{"formula": "bare Mo(110)", "case": "surface Mo atom (bonded to 10 Mo, and to O of the adsorbate; level with the adsorbate-free surface's top heavy atom; one of 2 alike) beside reacted H2O (split into OH (on Mo) and H (on Mo)), coverage 0.89 per nm²", "xc": "r2SCAN+rVV10", "remark": "other products may be lower", "minimum Mo–Mo bond length [angstrom]": 2.63, "longest Mo-Mo bond distance [angstrom]": 3.16, "interatomic distance of the Mo-O bond (substrate to adsorbate) [angstrom]": 2.12}